{"compound": "Rb6Au3O", "space_group": "No. 148", "system": "197Au Mössbauer spectroscopy", "method": "r2SCAN", "nuclear quadrupole splitting of Au [mm/s]": -0.30, "principal component of the electric field gradient at the gold site [×10²¹ V/m²]": -2.78, "EFG asymmetry parameter η at the Au site": 0.40}
{"compound": "Mg3IrPd2Sn3", "space_group": "No. 189", "system": "193Ir Mössbauer spectroscopy", "method": "r2SCAN", "nuclear quadrupole splitting of Ir [mm/s]": 2.40, "principal component of the electric field gradient at the iridium site [×10²¹ V/m²]": 15.6, "EFG asymmetry parameter η at the Ir site": 0.00}
{"compound": "Sr8Ag3Au2", "space_group": "No. 65", "system": "197Au Mössbauer spectroscopy", "method": "r2SCAN", "nuclear quadrupole splitting of Au [mm/s]": -0.24, "principal component of the electric field gradient at the gold site [×10²¹ V/m²]": -2.19, "EFG asymmetry parameter η at the Au site": 0.47}
{"compound": "ErIrGe2", "space_group": "No. 71", "system": "193Ir Mössbauer spectroscopy", "method": "r2SCAN", "nuclear quadrupole splitting of Ir [mm/s]": -2.47, "principal component of the electric field gradient at the iridium site [×10²¹ V/m²]": -14.9, "EFG asymmetry parameter η at the Ir site": 0.70}